HSE06 on r2SCAN geometries predicts that a Zn atom (bonded to 5 O; 3.56 Å from the defect) at an O vacancy holding two H (charge 0; as two H on metals; the missing O was bonded to 1 In and 3 Zn; nearest metals Zn at 2.0 Å, Zn at 2.1 Å, In at 2.4 Å, Zn at 2.6 Å and Zn at 2.6 Å) in amorphous oxide of In and Zn in the atomic ratio 1:5 (remark: such values missed their lab check; a learned potential made the glass) has an electric quadrupole interaction constant C_Q(⁶⁷Zn) of 19.3 MHz.

DFT-r2SCAN gives a Zn atom (bonded to 4 O; 2.77 Å from the defect) at interstitial H (charge +1; as a hydroxyl; nearest metals Ga at 2.4 Å, Zn at 2.5 Å, Zn at 2.8 Å, Zn at 2.9 Å and Zn at 2.9 Å) in a-InGaZnO (In:Ga:Zn = 1:3:2) (remark: such values missed their lab check; a learned potential made the glass) an electric quadrupole interaction constant C_Q(⁶⁷Zn) of 25.1 MHz and a quadrupolar asymmetry parameter ηQ of 0.31.

DFT-r2SCAN predicts that a Zn atom (bonded to 5 O at 1.97 to 2.23 Å) in a-InGaZnO (In:Ga:Zn = 2:1:3) (defect-free, quenched sample 2) (remark: such values missed their lab check; a learned potential made the glass) has an electric quadrupole interaction constant C_Q(⁶⁷Zn) of 14.3 MHz and a quadrupolar asymmetry parameter ηQ of 0.48.

DFT-r2SCAN gives a Zn atom (bonded to 5 O; 2.47 Å from the defect) at interstitial H (charge -1; as a hydroxyl; nearest metals Zn at 2.4 Å, Zn at 2.4 Å, Zn at 2.5 Å, In at 2.7 Å and Ga at 2.8 Å) in amorphous InGaZnO4 (remark: such values missed their lab check; a learned potential made the glass; metals trap two of the electrons, and in HSE06 such forms are almost never as stable as charge +1; includes a lasting rearrangement of the glass) an electric quadrupole interaction constant C_Q(⁶⁷Zn) of 22.3 MHz and a quadrupolar asymmetry parameter ηQ of 0.34.

HSE06 on r2SCAN geometries predicts that a Zn atom (bonded to 4 O; to 5 O without the defect; 3.23 Å from the defect) at an O vacancy holding one H (charge +1; as H on metal; the missing O was bonded to 1 In and 2 Ga; nearest metals Ga at 2.1 Å, Ga at 2.4 Å, In at 2.7 Å, Zn at 3.2 Å and Zn at 3.2 Å) in amorphous In-Ga-Zn oxide (In:Ga:Zn = 2:1:2) (remark: such values missed their lab check; a learned potential made the glass) has an electric quadrupole interaction constant C_Q(⁶⁷Zn) of -18.7 MHz.

DFT-r2SCAN gives a Zn atom (bonded to 4 O; 3.16 Å from the defect) at an O vacancy holding one H (charge +1; as H on metal; the missing O was bonded to 1 Ga and 3 Zn; nearest metals Ga at 1.7 Å, Zn at 1.9 Å, Zn at 2.5 Å, Zn at 2.6 Å and Zn at 3.2 Å) in amorphous In-Ga-Zn oxide (In:Ga:Zn = 1:1:4) (remark: such values missed their lab check; a learned potential made the glass; includes a lasting rearrangement of the glass) an electric quadrupole interaction constant C_Q(⁶⁷Zn) of 47.9 MHz and a quadrupolar asymmetry parameter ηQ of 0.35.

r2SCAN with semicore states gives a Zn atom (bonded to 5 O at 1.92 to 2.38 Å) in a-InGaZnO (In:Ga:Zn = 4:2:3) (defect-free, quenched sample 6) (remark: such values missed their lab check; a learned potential made the glass) an electric quadrupole interaction constant C_Q(⁶⁷Zn) of -14.0 MHz.

DFT-r2SCAN gives a Zn atom (bonded to 5 O at 1.91 to 2.24 Å) in a-InGaZnO (In:Ga:Zn = 5:1:3) (defect-free, quenched sample 2) (remark: such values missed their lab check; a learned potential made the glass) an electric quadrupole interaction constant C_Q(⁶⁷Zn) of 20.5 MHz and a quadrupolar asymmetry parameter ηQ of 0.66.

DFT-r2SCAN gives a Zn atom (bonded to 4 O; 3.91 Å from the defect) at interstitial H (charge -1; as a hydroxyl; nearest metals Zn at 2.4 Å, Zn at 2.4 Å, Zn at 2.5 Å, Ga at 2.8 Å and In at 3.0 Å) in a-InGaZnO (In:Ga:Zn = 1:1:2) (remark: such values missed their lab check; a learned potential made the glass; it may ionize in a larger cell; metals trap two of the electrons, and in HSE06 such forms are almost never as stable as charge +1) an electric quadrupole interaction constant C_Q(⁶⁷Zn) of 19.8 MHz and a quadrupolar asymmetry parameter ηQ of 0.71.

LAK on r2SCAN geometries predicts that a Zn atom (bonded to 4 O; 2.89 Å from the defect) at an O vacancy (charge +2; the missing O was bonded to 1 In and 3 Zn; nearest metals Zn at 1.8 Å, Zn at 2.4 Å, Zn at 2.5 Å, Zn at 2.9 Å and In at 3.2 Å) in a-InGaZnO (In:Ga:Zn = 5:1:6) (remark: such values missed their lab check; a learned potential made the glass) has an electric quadrupole interaction constant C_Q(⁶⁷Zn) of -8.8 MHz.

DFT-r2SCAN gives a Zn atom (bonded to 4 O at 1.93 to 2.19 Å) in amorphous oxide of Ga and Zn in the atomic ratio 1:2 (defect-free, quenched sample 2) (remark: such values missed their lab check; a learned potential made the glass) an electric quadrupole interaction constant C_Q(⁶⁷Zn) of 20.3 MHz and a quadrupolar asymmetry parameter ηQ of 0.16.

DFT-r2SCAN gives a Zn atom (bonded to 4 O at 1.90 to 2.05 Å) in amorphous oxide of In and Zn in the atomic ratio 1:2 (defect-free, quenched sample 2) (remark: such values missed their lab check; a learned potential made the glass) an electric quadrupole interaction constant C_Q(⁶⁷Zn) of -20.8 MHz and a quadrupolar asymmetry parameter ηQ of 0.87.

HSE06 on r2SCAN geometries gives a Zn atom (bonded to 4 O at 1.89 to 2.13 Å) in a-InGaZnO (In:Ga:Zn = 2:1:1) (defect-free, quenched sample 2) (remark: such values missed their lab check; a learned potential made the glass) an electric quadrupole interaction constant C_Q(⁶⁷Zn) of 29.8 MHz.

HSE06 on r2SCAN geometries predicts that a Zn atom (bonded to 4 O at 1.93 to 2.02 Å) in amorphous oxide of Ga and Zn in the atomic ratio 1:1 (defect-free, quenched sample 1) (remark: such values missed their lab check; a learned potential made the glass) has an electric quadrupole interaction constant C_Q(⁶⁷Zn) of 15.8 MHz.

LAK on r2SCAN geometries gives a Zn atom (bonded to 4 O at 1.86 to 2.05 Å) in amorphous oxide of In and Zn in the atomic ratio 5:1 (defect-free, quenched sample 2) (remark: such values missed their lab check; a learned potential made the glass) an electric quadrupole interaction constant C_Q(⁶⁷Zn) of 29.0 MHz.

LAK on r2SCAN geometries gives a Zn atom (bonded to 4 O; 3.33 Å from the defect) at an O vacancy holding one H (charge -1; as H on metal; the missing O was bonded to 1 Ga and 3 Zn; nearest metals Zn at 1.4 Å, Zn at 1.9 Å, Zn at 2.0 Å, Ga at 2.3 Å and Zn at 3.3 Å) in amorphous oxide of Ga and Zn in the atomic ratio 1:5 (remark: such values missed their lab check; a learned potential made the glass; it may ionize in a larger cell; metals trap two of the electrons, and in HSE06 such forms are almost never as stable as charge +1) an electric quadrupole interaction constant C_Q(⁶⁷Zn) of 24.4 MHz.

HSE06 on r2SCAN geometries gives a Zn atom (bonded to 4 O; 3.45 Å from the defect) at interstitial H (charge -1; as a hydroxyl; nearest metals Zn at 2.4 Å, Zn at 2.4 Å, In at 2.5 Å, In at 2.6 Å and Zn at 3.4 Å) in amorphous oxide of In and Zn in the atomic ratio 1:3 (remark: such values missed their lab check; a learned potential made the glass; it may ionize in a larger cell; metals trap two of the electrons, and in HSE06 such forms are almost never as stable as charge +1) an electric quadrupole interaction constant C_Q(⁶⁷Zn) of 18.1 MHz.

LAK on r2SCAN geometries predicts that a Zn atom (bonded to 5 O; 3.06 Å from the defect) at interstitial H (charge -1; as H on metal; nearest metals Ga at 1.6 Å, Ga at 2.3 Å, Zn at 2.6 Å, Zn at 3.1 Å and Zn at 3.3 Å) in a-InGaZnO (In:Ga:Zn = 1:3:6) (remark: such values missed their lab check; a learned potential made the glass; usually not the lowest form at this charge) has an electric quadrupole interaction constant C_Q(⁶⁷Zn) of 21.4 MHz.

LAK on r2SCAN geometries predicts that a Zn atom (bonded to 4 O; 2.70 Å from the defect) at interstitial H (charge +1; as a hydroxyl; nearest metals Zn at 2.4 Å, Zn at 2.5 Å, Zn at 2.7 Å, Ga at 3.1 Å and Ga at 3.1 Å) in amorphous In-Ga-Zn oxide (In:Ga:Zn = 1:2:1) (remark: such values missed their lab check; a learned potential made the glass) has an electric quadrupole interaction constant C_Q(⁶⁷Zn) of -13.4 MHz.

HSE06 on r2SCAN geometries predicts that a Zn atom (neighbours O at 1.91, 2.02, 2.16 and 2.16 Å; H at 1.73 Å; nearest metal In at 2.98 Å; 1.73 Å from the defect) at an O vacancy holding one H (charge -1; as H on metal; the missing O was bonded to 2 In, 1 Ga and 1 Zn; nearest metals Zn at 1.8 Å, In at 1.8 Å, Zn at 2.5 Å, In at 2.7 Å and In at 3.5 Å) in a-InGaZnO (In:Ga:Zn = 4:1:1) (remark: such values missed their lab check; a learned potential made the glass; it may ionize in a larger cell; metals trap two of the electrons, and in HSE06 such forms are almost never as stable as charge +1; the sign means little, as η is near 1) has an electric quadrupole interaction constant C_Q(⁶⁷Zn) of 19.6 MHz and a quadrupolar asymmetry parameter ηQ of 0.91.